[HSE] P2Te2O9 [Cc], (010) surface, ending in O over Te, from the bulk band edges: ionization energy = 9.00 eV
[r²SCAN] c-boron nitride (1 1 0) surface, BN termination above BN, from the bulk band edges: ionization energy = 7.23 eV
[r²SCAN] cubic Hf3SiO8 (1 1 0) surface [P-43m], 2 O termination above 2 Hf, from the bulk band edges: ionization energy = 7.10 eV
[HSE] monoclinic AgHgPS4 (0 0 1) surface [Pc], half a layer of Hg termination above S, from the bulk band edges: ionization energy = 6.46 eV
[HSE] baddeleyite-type TiO2 [P21/c], (100) surface, ending in O over Ti, from the bulk band edges: ionization energy = 8.75 eV; vs observed: TiO2 (phase not stated): ionisation energy = 7.3 eV
[r²SCAN] GaAl7O12 [R-3], (01-12) surface, ending in half a plane of O over 4 O and GaAl3, from the bulk band edges: ionization energy = 8.94 eV
[r²SCAN] orthorhombic barium titanate (0 1 0) surface [Amm2], half a layer of O termination above BaTiO, from the bulk band edges: ionization energy = 6.20 eV
[r²SCAN] CoAs2 [P21/c], (010) surface, ending in As over Co, from the bulk band edges: ionization energy = 5.19 eV
[r²SCAN] double perovskite Ba2YSbO6 (1 1 0) surface, 2 O termination above Ba2YSbO2, from the bulk band edges: ionization energy = 6.02 eV
[HSE] half-Heusler ThRhSb (1 1 0) surface, ThRhSb termination above ThRhSb, from the bulk band edges: ionization energy = 3.90 eV
[HSE] monoclinic GeSb4S7 (0 0 1) surface [P2_1/m], S termination above Ge, from the bulk band edges: ionization energy = 5.86 eV
[r2SCAN+rVV10] monoclinic ordered Cd0.5Zn0.5Te0.25Se0.75 (1 1 -1) surface [C2], Se termination above CdZn, from the bulk band edges: ionization energy = 5.82 eV